B2 MnPd (Pm3̄m, #221), under biaxial strain of -2.4% in the (001) plane / r²SCAN (remark: not the ground state) / D(E) averaged from about 0.2 eV below to about 0.2 eV above EF: 0.367 states/eV per atom / average Fermi velocity: 6.388 10⁵ m/s / DOS spin polarization near EF: -25.09 % / maximum local spin moment: 4.258 μB / average in-plane normal stress (+ tensile, − compressive): 1.067 GPa; vs measured: unstrained MnPd (P4/mmm): ordered moment = 4.4 μB (for Mn, neutron diffraction)
sodium tetraiodoaluminate (I4̄, #82) / rVV10 (remark: doubtful: it includes the strain energy of another functional's geometry) / formation energy: -1.19 eV per atom
zinc-blende SiGe (F-43m), +3.6% shear strain between [001] and [110] / HSE06 / calculated E_gap: 0.95 eV; vs measured: Si0.5Ge0.5 (alloy, amorphous): optical gap = 1.43 eV (film, hydrogenated a-Si,Ge:H, about 50 at.% Ge, magnetron sputtered, Tauc plot)
SrP (P6̄m2, #187) / HSE06 / calculated E_gap: 1.20 eV
MgCdZn₂SeS₃ (Cm, #8) / r²SCAN / CBM effective mass: 0.20 m₀
RbAgAsCl₆ (C2, #5) / HSE06 / calculated E_gap: 0.00 eV
Zn₂PN₃ (Cmc2₁, #36), +2% [100] uniaxial strain, lateral dimensions fixed / PBEsol / lowest q = 0 optical phonon frequency ν_opt (minus sign if imaginary): 125.8 cm⁻¹ / mean electronic dielectric constant ε∞: 5.499 / static refractive index n(0) averaged over directions: 2.345
InGa₃P₂Sb₂ (P3m1, #156), under biaxial strain of -1.5% in the (0001) plane / optB88-vdW / D(E) averaged from about 0.2 eV below to about 0.2 eV above EF: 0.047 states/eV per atom
Ga2Al5As2Sb5 (R3m), +2.4% uniaxial strain along [0001], other dimensions held / PBEsol / lowest q = 0 optical phonon frequency ν_opt (minus sign if imaginary): 28.80 cm⁻¹
MgCu₂SnTeSe₃ (Cm, #8) / r²SCAN / formation energy: -0.55 eV per atom
MnZn₂CoSe₄ (P4̄2m, #111) / HSE03 / net spin moment: 1.00 μB/atom
HgGa₂S₂Se₂ (C2, #5), 3 GPa / PBEsol (remark: doubtful) / static dielectric constant ε0: 12.2
CaNiZn (Imma, #74) / HSE06 (remark: doubtful: it includes the strain energy of another functional's geometry) / formation energy: -0.15 eV per atom
ordered ZnS₀.₇₅Se₀.₂₅ (Pmn2₁, #31) / M06-2X / calculated smallest direct gap: 6.041 eV
MgZn₃Hg₂S₅Se (Cm, #8) / HSE06 (remark: doubtful: it includes the strain energy of another functional's geometry) / alloy formation enthalpy from the Cm parent compounds MgZn₅S₅Se and MgHg₅S₅Se: 12.89 meV per atom
RbLi₂H₃ (I4/mmm, #139) / HSE06 / calculated E_gap: 3.78 eV
PbZn4SSe4 (R3m), on the lattice of CdZn4SSe4 / LDA / calculated E_gap: 0.69 eV
Mg₂La₂Ag₃AuGa₂ (C2, #5) / TM (remark: doubtful: the cell isn't fully relaxed) / mean atomic volume: 21.7 Å3/atom
Ti₅MoSi₂ (P4̄m2, #115) / r2SCAN+SOC / D(E) averaged from about 0.2 eV below to about 0.2 eV above EF: 1.307 states/eV per atom
SrSnO3 (C2/m), on the lattice of CaSnO3 / PBEsol (remark: without LO-TO splitting) / ω_max(Γ): 724 cm⁻¹
zirconium molybdate (Pmn2₁, #31), under biaxial strain of -0.8% in the (001) plane / B1WC / calculated smallest direct gap: 4.682 eV
Tl₂PbBr₂I₂ (C2/m, #12) / r²SCAN / mean atomic volume: 39.3 Å3/atom
PbCdBr₂I₂ (C2/m, #12) / rVV10 / lowest q = 0 optical phonon frequency ν_opt (minus sign if imaginary): 29.64 cm⁻¹
PdZn₂ (Fm3̄m, #225) / MACE-MPA-0 (machine-learned potential) (remark: without LO-TO splitting) / ω_max(Γ): 165 cm⁻¹